Calculated properties

Compound  System  Method  Remark  q_B(reacting Si, TS) from Bader charge analysis [e]  q_B(reacting O, TS) from Bader charge analysis [e]
methylated amorphous SiO2 with 2.8 Si-CH3/nm² and 1.4 OH/nm² (model of SiOCH)  reaction HCOOH → CH2O2(CH3)* (in which the surface's Si-C bond parts, with what it took from the surface in brackets), 1.45 nm² cell  r²SCAN+rVV10  one patch of a glass that a learned potential made; the slab may have a lower form  3.28  -1.39